compound & case & method & remark & ¹⁷O C_Q [MHz] \\
\hline
amorphous Ga-Zn oxide (Ga:Zn = 1:1) & O atom (bonded to 1 Ga and 3 Zn at 1.94 to 2.10 Å), defect-free, quenched sample 1 & LAK on r²SCAN geometries & such values missed their lab check; a learned potential made the glass & -4.76 \\